Calculations on a substitutional magnesium impurity at the silicon site neighboring a substitutional nitrogen impurity at the oxygen site in alpha-quartz SiO2 in P3_221, trigonal (charge +2, spin 1/2, about C1 symmetry, nucleus: O with 1 N at 1.31 Å and 1 Si at 1.69 Å, 1.31 Å from the atom with the most spin) with HSE06 hybrid DFT yield a spin-up minus spin-down p occupation in the atom's PAW sphere of 0.090 electrons.

Calculations on a substitutional manganese impurity at the hafnium site in baddeleyite-type HfO2 (charge +2, spin 5/2, about C1 symmetry, nucleus: O with 1 Mn at 2.01 Å and 3 Hf at 2.21 to 2.58 Å, 2.01 Å from the atom with the most spin) with HSE06 hybrid DFT yield a spin-up minus spin-down p occupation in the atom's PAW sphere of 0.068 electrons.

Calculations on oxygen on the nitrogen site neighboring a silicon-site vacancy in sinoite (Si2N2O) (charge 0, spin 1/2, about C1 symmetry, nucleus: N with 1 N at 1.39 Å and 2 Si at 1.85 to 1.93 Å, with the most spin) with HSE06 hybrid DFT yield a spin-up minus spin-down p occupation in the atom's PAW sphere of 0.369 electrons.

Calculations on B on Si's site next to C on Si's site in β-Si3N4 in P63/m (charge 0, spin 1/2, about C1 symmetry, nucleus: N with 3 Si at 1.75 to 1.76 Å, 2.78 Å from the atom with the most spin) with HSE06 hybrid DFT yield a spin-up minus spin-down p occupation in the atom's PAW sphere of 0.049 electrons.